DFT results

trigonal Cu2Mg2Ba3As4 in P-3m1, No. 164
functional: optB88-vdW
remark: doubtful: the gap is so narrow that the bands may be inverted
harmonic average of the effective mass of holes over crystal directions: 0.100 m₀

CsBH2F2 in P-4m2, Pmm2 order with 67% unlike pairs
functional: optB88-vdW
harmonic average of the effective mass of holes over crystal directions: 6.092 m₀

orthorhombic KFr3Br4 in Cmmm, No. 65, uniaxial strain ∥ [010]: +3%
functional: v2-sregTM
remark: doubtful
harmonic average of the effective mass of holes over crystal directions: 1.509 m₀

triclinic PtS2Cl6 in P-1, No. 2, at a pressure of 1 GPa
functional: rev-vdW-DF2
remark: doubtful
harmonic average of the effective mass of holes over crystal directions: 1.220 m₀

orthorhombic Sr3BaO3 in Imm2, No. 44, +1% (001) biaxial strain, out-of-plane dimension fixed
functional: PBEsol
remark: doubtful: the gap is so narrow that the bands may be inverted
harmonic average of the effective mass of holes over crystal directions: 0.449 m₀

Ca2GeO4 in Ama2, on the lattice of Sr2GeO4
functional: r2SCAN
remark: doubtful
harmonic average of the effective mass of holes over crystal directions: 1.228 m₀

C40H24S2 in P-1
functional: rVV10
remark: doubtful
harmonic average of the effective mass of holes over crystal directions: 1.192 m₀

orthorhombic C6H18AlCl3N2 in Pnma, No. 62, uniaxial strain ∥ [100]: -1%
functional: r2SCAN+D4
remark: doubtful
harmonic average of the effective mass of holes over crystal directions: 3.092 m₀

monoclinic Sc3LuC3 in Cc, No. 9
functional: PBEsol
remark: doubtful: the gap is so narrow that the bands may be inverted
harmonic average of the effective mass of holes over crystal directions: 0.093 m₀

AgAlSe2 in Ibam
functional: r2SCAN
harmonic average of the effective mass of holes over crystal directions: 1.116 m₀

triclinic Sn3Mg4GeAs8 in P1, No. 1, +2% uniaxial deformation along [001], cell otherwise fixed
functional: LDA
harmonic average of the effective mass of holes over crystal directions: 0.130 m₀

cubic Rb2SiH6 in Fm-3m, No. 225, -1% (111) biaxial strain
functional: PBEsol
harmonic average of the effective mass of holes over crystal directions: 1.230 m₀
E_strain: 0.815 meV/atom
average in-plane stress (tensile positive): -0.416 GPa

cubic ScKFr2Cl6 in Fm-3m, No. 225
functional: SCAN
remark: doubtful
harmonic average of the effective mass of holes over crystal directions: 2.466 m₀

triclinic CH7In3O in P-1, No. 2
functional: r2SCAN+D3(BJ)
harmonic average of the effective mass of holes over crystal directions: 1.178 m₀

cubic HfCa6S8 in Fm-3m, No. 225, uniaxial strain ∥ [111]: -3%
functional: WC
harmonic average of the effective mass of holes over crystal directions: 0.593 m₀

RbIBr2 in R-3m
functional: MS1
remark: doubtful
harmonic average of the effective mass of holes over crystal directions: 2.386 m₀

monoclinic Si4AsN3O2 in Cc, No. 9, P1 chemical order, 31% hetero-pairs
functional: PBEsol
harmonic average of the effective mass of holes over crystal directions: 2.058 m₀
VRH shear modulus G: 73.94 GPa
Young's modulus (Voigt–Reuss–Hill average): 181.5 GPa
ω_max(Γ) of the simulation cell: 1019 cm^-1
ΔE relative to the P1 ordered structure (54% unlike pairs): -58.27 meV/atom
ν (Hill average): 0.227

Al2Te3 in I41md
functional: TASK
harmonic average of the effective mass of holes over crystal directions: 0.509 m₀

monoclinic AlB2N3 in Cm, No. 8
functional: GLLB-SC
remark: doubtful
harmonic average of the effective mass of holes over crystal directions: 1.102 m₀

monoclinic C5H4Cl2OS2 in C2/c, No. 15
functional: LDA
harmonic average of the effective mass of holes over crystal directions: 1.504 m₀

monoclinic C5FeTe5 in C2/c, No. 15
functional: rVV10
harmonic average of the effective mass of holes over crystal directions: 0.583 m₀

LiAlSiGeO6 in P2, +1% biaxial strain in the (010) plane, other dimensions held
functional: TASK
harmonic average of the effective mass of holes over crystal directions: 2.597 m₀

monoclinic Ag4SiGeS6 in Cm, No. 8, at a pressure of 4 GPa
functional: TPSS
harmonic average of the effective mass of holes over crystal directions: 0.887 m₀

orthorhombic Cd3STe2 in Imm2, No. 44, -1% (001) biaxial strain
functional: WC
harmonic average of the effective mass of holes over crystal directions: 0.158 m₀
E_strain: 0.730 meV/atom
average in-plane stress (tensile positive): -0.383 GPa